First-principles data

Calculations on Bi at a substitutional site in cubic diamond (C) (neutral, 1 unpaired electron) with hybrid DFT (HSE06) (remark: from a small supercell, whose images affect the defect strongly) yield an on-site force constant of Bi along the softest direction of 52.7 eV/Å², a Bi self-force constant in the principal direction of intermediate stiffness of 56.6 eV/Å² and a Bi self-force constant along the stiffest principal axis of 56.6 eV/Å².